Simulation summary

clean (0001) surface of ruthenium, reaction [C6H17N2Si]* + Ru(EtCp)(NC4H4) → EtCp* + [C6H17N2Si]Ru(NC4H4)* (Ru(EtCp)(NC4H4) = (ethylcyclopentadienyl)(pyrrolyl)ruthenium) at a full inhibitor layer of bis(dimethylamino)dimethylsilane (bound by SiMe2(NMe2)2 → SiC6H17N2* + ½ H2; 1.9 per nm²), 1.57 nm² supercell, gas pressure 10 Pa by transition-state theory on optB88-vdW//r2SCAN+rVV10 (remark: not checked against measurements; from a constrained structure, not a true saddle; the final products' energy is unknown; with estimated vibrations) => log10 of the site-normalized net reaction rate in s⁻¹ at 150 °C, with competing channels neglected -38.6, log10 of the site-normalized net reaction rate in s⁻¹ at 250 °C, with competing channels neglected -31.5, log10 of the site-normalized net reaction rate in s⁻¹ at 350 °C, with competing channels neglected -26.7
hydroxylated (-111) surface of monoclinic ZrO2, with 4.5 bridging OH groups per nm², reaction O-H* + HfCpCl3 → O-HfCl3* + CpH (HfCpCl3 = trichloro(cyclopentadienyl)hafnium), 1.33 nm² supercell, gas pressure 10 Pa by transition-state theory on r2SCAN+rVV10 (remark: this method missed its lab check on sticking probabilities; a higher saddle may lie on the way; includes a rearrangement of the surface) => log10 of the site-normalized net reaction rate in s⁻¹ at 150 °C, with competing channels neglected 2.0, log10 of the site-normalized net reaction rate in s⁻¹ at 250 °C, with competing channels neglected 3.9, log10 of the site-normalized net reaction rate in s⁻¹ at 350 °C, with competing channels neglected 4.0, log10 of the site-normalized net reaction rate in s⁻¹ at 450 °C, with competing channels neglected 4.0
amorphous Al2O3 with 7.2×10¹⁴ OH/cm², reaction O-H* + MoCl5 → O-MoCl4* + HCl at a full inhibitor layer of butanoic acid (bound by nPrCOOH + OH* → C4H7O2* + H2O; 4.5 per nm²), 1.11 nm² supercell, gas pressure 10 Pa by transition-state theory on optB88-vdW//r2SCAN+rVV10 (remark: not checked against measurements; from a constrained structure, not a true saddle; one patch of a glass that a learned potential made; the final products' energy is unknown; the slab has a lower form; with estimated vibrations) => log10 of the site-normalized net reaction rate in s⁻¹ at 250 °C, with competing channels neglected -33.9, log10 of the site-normalized net reaction rate in s⁻¹ at 400 °C, with competing channels neglected -26.9, log10 of the site-normalized net reaction rate in s⁻¹ at 550 °C, with competing channels neglected -22.4
amorphous TiO2 with 4.1×10¹⁴ OH/cm², reaction C4H10O3P* + H2 → BuPO3H2 + H* at a full inhibitor layer of butylphosphonic acid (bound by BuPO3H2 + OH* → PC4H10O3* + H2O; 3.4 per nm²), 1.46 nm² supercell, gas pressure 10 Pa by transition-state theory on optB88-vdW//r2SCAN+rVV10 (remark: r2SCAN+rVV10 missed its lab check on layers' densities and losses; a lower path may exist; no saddle was found; one patch of a glass that a learned potential made; the loss may only thin the layer) => log10 of the site-normalized net reaction rate in s⁻¹ at 150 °C, with competing channels neglected -32.0, log10 of the site-normalized net reaction rate in s⁻¹ at 250 °C, with competing channels neglected -23.8, log10 of the site-normalized net reaction rate in s⁻¹ at 350 °C, with competing channels neglected -18.4, log10 of the site-normalized net reaction rate in s⁻¹ at 450 °C, with competing channels neglected -14.4
Cu2O(100) with 5.6×10¹⁴ cm⁻² bridging OH (copper native oxide model), reaction O-H* + Ru(C6H6)(chd) → O-Ru(chd)(C6H6·H)* (Ru(C6H6)(chd) = (benzene)(1,3-cyclohexadiene)ruthenium), 1.43 nm² supercell, gas pressure 10 Pa by transition-state theory on HSE06-D3(BJ)//r2SCAN+rVV10 (remark: r2SCAN+rVV10 missed its lab check on sticking probabilities; a lower path may exist; the product can fall back, so it assumes a further step that takes 1 s; with estimated vibrations) => log10 of the site-normalized net reaction rate in s⁻¹ at 150 °C, with competing channels neglected -19.6, log10 of the site-normalized net reaction rate in s⁻¹ at 250 °C, with competing channels neglected -18.4, log10 of the site-normalized net reaction rate in s⁻¹ at 350 °C, with competing channels neglected -17.6, log10 of the site-normalized net reaction rate in s⁻¹ at 450 °C, with competing channels neglected -17.0
amorphous Si3N4 with surface densities of 4.3 NH2 and 4.3 NH per nm², reaction pyrrole → NC4H4* + H* (by N-H scission, opening one of the surface's Si-N bonds), 1.16 nm² supercell, gas pressure 10 Pa by transition-state theory on r2SCAN+rVV10 (remark: this method missed its lab check on sticking probabilities; a lower path may exist; its edge-sharing tetrahedra may be unusually reactive; one patch of a glass that a learned potential made; the product can fall back, so it assumes a further step that takes 1 s; the slab has a lower form) => log10 of the site-normalized net reaction rate in s⁻¹ at 150 °C, with competing channels neglected -8.0, log10 of the site-normalized net reaction rate in s⁻¹ at 250 °C, with competing channels neglected -7.0, log10 of the site-normalized net reaction rate in s⁻¹ at 350 °C, with competing channels neglected -7.8, log10 of the site-normalized net reaction rate in s⁻¹ at 450 °C, with competing channels neglected -8.5
fully OH-covered 4H-SiC(0001) with one OH on each top Si site, reaction O-H* + Hf(NMe2)4 → O-Hf(NMe2)3* + HNMe2 (with further changes of bonds; Hf(NMe2)4 = tetrakis(dimethylamido)hafnium), 0.98 nm² supercell, gas pressure 10 Pa by transition-state theory on ωB97M-V//r2SCAN+rVV10 (remark: r2SCAN+rVV10 missed its lab check on sticking probabilities; includes a surface proton's move; no saddle was found; on the hexagonally stacked one of this polytype's two terraces; other bonds change too) => log10 of the site-normalized net reaction rate in s⁻¹ at 150 °C, with competing channels neglected 4.1, log10 of the site-normalized net reaction rate in s⁻¹ at 250 °C, with competing channels neglected 4.0, log10 of the site-normalized net reaction rate in s⁻¹ at 350 °C, with competing channels neglected 3.0, log10 of the site-normalized net reaction rate in s⁻¹ at 450 °C, with competing channels neglected 1.6
amorphous SiO2 with 4.1×10¹⁴ OH/cm², reaction O-H* + ZnEt2 → O-ZnEt* + C2H6 (ZnEt2 = diethylzinc) at a full inhibitor layer of (dimethylamino)trimethylsilane (bound by SiMe3(NMe2) + H* → SiC3H9* + C2H7N; 2.8 per nm²), less one molecule per cell,, 1.45 nm² supercell, gas pressure 10 Pa by transition-state theory on rev-vdW-DF2//r2SCAN+rVV10 (remark: not checked against measurements; one patch of a glass that a learned potential made; the slab has a lower form; with estimated vibrations) => log10 of the site-normalized net reaction rate in s⁻¹ at 150 °C, with competing channels neglected -4.4, log10 of the site-normalized net reaction rate in s⁻¹ at 250 °C, with competing channels neglected -3.7, log10 of the site-normalized net reaction rate in s⁻¹ at 350 °C, with competing channels neglected -3.2